First-principles data

compound	space group	theory	remark	E_form [eV atom⁻¹]	experiment
SiGe3S6Se2	#1	DFT-LDA	doubtful: it includes the strain energy of another functional's geometry	-0.37	-
γ-Ge3N4	-	DFT-LDA	doubtful: it includes the strain energy of another functional's geometry	-0.45	Ge3N4 (phase not stated): formation enthalpy = -65.3 kJ/mol (298 K)
BaSrZnSeO6	#216	mBEEF	-	-1.97	-
ZnPbP2	#115	PET-MAD-S 1.6 (machine-learned potential)	-	-0.09	-
SrOsRuO6	P312	DFT (PBEsol)	-	-1.56	-
Hf3CP2	#71	RPA@r²SCAN	-	-1.12	-
Hf2InN	#194	DFT (r2SCAN)	-	-1.13	-
VNb5N3	#8	DFT (PBEsol)	-	-1.05	-
RuCu2Al	#216	RPA@PBEsol	doubtful: it includes the strain energy of another functional's geometry	-0.16	-
SrIrNiB2	#119	DFT (PBEsol)	-	-0.41	-
Ni10SiGe	P-1	hybrid DFT (HSE06)	doubtful	-0.25	-
TiSiO4	#30	rMS-RPBEl	-	-2.62	-
Rb5AgO2Te	#123	r²SCAN+D4	-	-1.10	-
SrN3Cl	#11	hybrid DFT (HSE06)	doubtful: it includes the strain energy of another functional's geometry	-0.86	-
Sc3SbTe2	#71	DFT-LDA	doubtful: it includes the strain energy of another functional's geometry	-1.14	-
MgZn2WAs4	#121	hybrid DFT (HSE06)	doubtful: it includes the strain energy of another functional's geometry	-0.05	-
WIrGe	F-43m	DFT (r2SCAN)	-	0.01	-
YCuSe2	#166	DFT-LDA	-	-1.05	-
AgGeSb	#198	hybrid DFT (HSE06)	-	0.31	-
MgWPd6	P4/mmm	SG4	-	-0.32	-
Hg3Zn5S5Se3	#156	PET-MAD-S 1.6 (machine-learned potential)	-	-0.65	-
ZnIn2S2Se2	P1	PET-OMat-S+D3(BJ) (machine-learned potential)	-	-0.64	-
ordered Sn0.5Ge2.5Pb	#35	DFT (PBEsol)	-	0.19	-
VCoAs	P4/nmm	DFT (PBEsol)	-	-0.29	-
AlGa2NAs2	#44	DFT-LDA	-	-0.40	-
Ta4C3Si	#25	hybrid DFT (HSE06)	-	-0.11	-
B3GaAlSb5	R3m	r²SCAN+SOC	doubtful: it includes the strain energy of another functional's geometry	0.28	-
In4PAsSb2	#25	PET-OMat-S (machine-learned potential)	-	-0.14	-
CsSrCO3F	P-6m2	r²SCAN+D4	-	-2.63	-
Na2H2ClF3	#6	DFT (r2SCAN)	-	-2.09	-
Ru2PdPtO8	#71	OFR2	-	-0.89	-
RbTlS	#160	DFT (r2SCAN)	-	-0.85	-